First-principles data

crystal & space group & method & result \\
\hline
Co5Al & Cmmm & r2SCAN & nearest neighbours (Co–Co) 2.40 Å; nearest neighbours (Co–Al) 2.44 Å \\
TaOF$_{3}$ & #136 & r2SCAN+rVV10 & nearest neighbours (Ta–F) 1.84 Å; nearest neighbours (Ta–O) 1.91 Å \\
La-Y-In compound LaY$_{2}$In & #44 & r2SCAN & nearest neighbours (Y–In) 3.16 Å; nearest neighbours (La–In) 3.39 Å \\
Mg2Rh4AlSn & P4/mmm & r2SCAN & nearest neighbours (Mg–Rh) 2.64 Å; nearest neighbours (Rh–Al) 2.64 Å; nearest neighbours (Rh–Sn) 2.70 Å \\